DFT results

According to r2SCAN+SOC, monoclinic ordered Hf0.75Zr0.25MoSi [Pm, #6] (remark: doubtful: it includes the strain energy of another functional's geometry) has an energy of mixing from HfMoSi and ZrMoSi in the Pnma structure of 0.790 meV/atom.